[r2SCAN+rVV10] hexagonal cesium sodium chromium oxide CsNaCrO4 [P6_3, #173]: elastic shear modulus = 9 GPa, Young's modulus = 25 GPa
[DFT-r2SCAN] tetragonal zinc cobalt titanium nitride ZnCo2Ti3N3 [P4/mmm, #123]: elastic shear modulus = 154 GPa, Young's modulus = 377 GPa
[DFT-r2SCAN] CaGeO3 perovskite [Pnma, #62]: elastic shear modulus = 116.3 GPa, Young's modulus = 292 GPa; vs observed: shear modulus = 109 GPa (perovskite, isotropic aggregate value)
[DFT-r2SCAN] cubic ReO3 [Pm-3m]: elastic shear modulus = 138 GPa, Young's modulus = 353 GPa; vs observed: shear modulus = 125.76 GPa (cubic, 293 K, Hill average from single-crystal elastic constants, resonance)
[DFT-r2SCAN] hexagonal Ti-In compound Ti7In [P-6m2, #187]: elastic shear modulus = 45 GPa, Young's modulus = 120 GPa
[DFT-r2SCAN] rhombohedral La-Pd-In compound LaPd2In [R-3m, #166], without spin polarization: elastic shear modulus = 30 GPa, Young's modulus = 80 GPa
[DFT-PBE] orthorhombic Sr-Mg-Au compound SrMgAu [Pnma, #62]: elastic shear modulus = 16 GPa, Young's modulus = 43 GPa
[r2SCAN+rVV10] orthorhombic Ba2OClF [Cmme, #67]: elastic shear modulus = 10 GPa, Young's modulus = 26 GPa
[DFT-r2SCAN] tetragonal Ti-Hg compound TiHg [P4/mmm, #123], without spin polarization: elastic shear modulus = 47 GPa, Young's modulus = 125 GPa
[r2SCAN+U] CrSbO4 [Cmmm]: elastic shear modulus = 119 GPa, Young's modulus = 304 GPa
[DFT-r2SCAN] tetragonal Hg3ZrGeTe [P4/nmm, #129]: elastic shear modulus = 19 GPa, Young's modulus = 48 GPa
[r2SCAN+rVV10] monoclinic LiBO2: elastic shear modulus = 42.3 GPa, Young's modulus = 105 GPa
[r2SCAN+rVV10] monoclinic thallium scandium oxide Tl5ScO4 [P2_1/m, #11]: elastic shear modulus = 13 GPa, Young's modulus = 35 GPa
[DFT-r2SCAN] VRuP [Pnma]: elastic shear modulus = 124 GPa, Young's modulus = 312 GPa
[r2SCAN+rVV10] CaGa2O4 [Fd-3m]: elastic shear modulus = 40.3 GPa, Young's modulus = 112 GPa
[DFT-r2SCAN] tetragonal rhodium cadmium hydride RhCdH [P4/mmm, #123]: elastic shear modulus = 48 GPa, Young's modulus = 128 GPa